DFT results

Task: estimate the HSE06 result for I vacancy migration in rocksalt NaI (q = +1).
Answer: migration energy for a nearest-neighbour jump of 4.57 Å 0.69 eV

Task: estimate the DD-RSH-CAM result for the point defect Va_Ge in Ga2GeSe (space group I-42d) (remark: further charges may be stable).
Answer: trap level Et − Ev (2+/0) 0.30 eV, trap depth Ec − Et (2+/0) 1.03 eV, trap level Et − Ev (0/2-) 0.79 eV and trap depth Ec − Et (0/2-) 0.55 eV

Task: estimate the r2SCAN with HSE06 band edges result for the point defect Li_K in K2LiAlH6 (space group R-3m) (6c position, (x, y, z) = (0, 0, 0.29), μi fixed by equilibrium with the crystal's decomposition products).
Answer: defect formation energy at the valence band maximum (q = 0) 1.17 eV and defect formation energy at the valence band maximum (q = -1) 5.17 eV

Task: estimate the HSE06 result for the (10-1) facet of CaPb2UO6 (space group P2_1/c) (O-terminated, with O beneath, from the bulk band edges).
Answer: E_vac − E_VBM 6.17 eV

Task: estimate the HSE06 result for La hopping between interstitial positions in GaAs (q = +3).
Answer: migration energy for three-dimensional diffusion 1.35 eV

Task: estimate the r2SCAN+rVV10 result for CaCoSn (space group P4/nmm).
Answer: N(EF) including spin-orbit coupling 0.41 per eV per atom

Task: estimate the r2SCAN with HSE06 band edges result for the point defect H_i in Ba2Si (space group Pnma).
Answer: trap level Et − Ev (+/0) 0.30 eV and trap depth Ec − Et (+/0) 0.00 eV

Task: estimate the r²SCAN result for the (101) facet of Cu3PSe4 (space group I-42m) (terminated by half a plane of Cu, with Se and Cu beneath, from the bulk band edges).
Answer: E_vac − E_VBM 4.61 eV

Q: What does r²SCAN give for the (100) facet of Ba4CaB3N6 (space group Im-3m) (terminated by half a plane of Ba, with N beneath)?
A: The tensile surface stress τ averaged over in-plane directions is 1.1 N/m.

Q: What does r²SCAN give for the (130) facet of LaCo4B4 (space group P4_2/n) (B-terminated, with CoB beneath)?
A: The work function φ is 4.00 eV.

Q: What does r2SCAN with HSE06 band edges give for the point defect S_Zn in ordered Cd0.25Zn0.75S (space group P-43m)?
A: The trap level Et − Ev (-/2-) is 2.23 eV and the trap depth Ec − Et (-/2-) is 0.71 eV.

Q: What does r2SCAN with HSE06 band edges give for the point defect Ce_Lu in M-fergusonite LuNbO4 (remark: further charges may be stable)?
A: The emission FWHM at 300 K for hole capture in charge state 0 is 0.57 eV.

Task: estimate the r²SCAN result for the point defect Va_Si^{0} in ordered Ge0.5Si0.5S2 (space group I-4) (silicon chemical potential at its upper limit).
Answer: formation energy 4.44 eV

Q: What does r²SCAN give for a neutral O vacancy in SrTa4O11 (space group P6322) (site 4f at 1/3 2/3 0.03, O-rich)?
A: The formation energy is 5.25 eV.

Task: estimate the r²SCAN result for the (111) facet of B2 HoCd (Cd-terminated, with Ho beneath).
Answer: work function φ 3.75 eV

Task: estimate the HSE06 result for the point defect Si_Ga in cubic spinel ZnGa2O4.
Answer: trap level Et − Ev (+/0) 4.37 eV and trap depth Ec − Et (+/0) 0.03 eV

Task: estimate the HSE06 result for the (001) facet of K2SrCu(NO2)6 (space group Fmmm) (terminated by 2 O, with SrCuN4O4 beneath, from the bulk band edges).
Answer: electron affinity 3.72 eV

Task: estimate the DD-RSH-CAM result for the point defect Va_I in vacancy-ordered double perovskite Cs2TeI6.
Answer: trap level Et − Ev (+/0) 1.16 eV, trap depth Ec − Et (+/0) 1.10 eV, trap level Et − Ev (0/-) 1.80 eV and trap depth Ec − Et (0/-) 0.46 eV

Task: estimate the HSE06 result for N on O's site in CaBi2O4 (space group C2/c) (site 8f at 0.22 0.18 0.16).
Answer: trap level Et − Ev (+/0) 1.17 eV, trap depth Ec − Et (+/0) 2.50 eV, trap level Et − Ev (0/-) 1.61 eV and trap depth Ec − Et (0/-) 2.06 eV

Q: What does r²SCAN give for the (10-11) surface of La2RhAl3 (space group P63/mmc) (ending in half a plane of Rh over 2 Al)?
A: The specific surface energy is 1.23 J m-2.

Q: What does HSE06 give for S_O–Va_Hf in m-HfO2 (remark: S_O–v_Hf can rearrange into a lower defect; shallow levels aren't counted)?
A: The lowest charge at which the defect is stable is -4 e.

Q: What does r2SCAN+rVV10 give for the (10-1) facet of MnTe2S6 (space group C2/m) (S-terminated, with Te beneath)?
A: The atom-projected moment m of the Mn atoms closest to the surface is 2.89 Bohr magnetons.

Q: What does r²SCAN give for a substitutionally disordered alloy of Ba4NbTaO9 (space group P6_3/m)?
A: The V/N is 17.7 Å³/atom.

Task: estimate the PBE0 result for Ga_In–N_O in bixbyite In2O3 (space group Ia-3) (remark: the host may rearrange around Ga_In–N_O(+4)).
Answer: trap level Et − Ev (4+/3+) 1.10 eV